Simulation summary

## MgHgZnS<sub>3</sub> (magnesium mercury zinc sulfide) [Imm2], (010) surface, 8.0 Å thick film
PBEsol+D3(BJ)+U results
remark: doubtful: it includes the strain energy of another functional's geometry
surface energy: 0.66 J/m²